Computed values

BEEF-vdW on rescaled rev-vdW-DF2 geometries gives a layer of atomic F on the Pt(111) surface (θ_F = 4.2 atoms/nm²) (remark: the same calculation in rev-vdW-DF2 missed its lab check on pure metals) an integral adsorption energy per F atom relative to gaseous HF − ½ H<sub>2</sub>, negative if exothermic of 0.76 eV.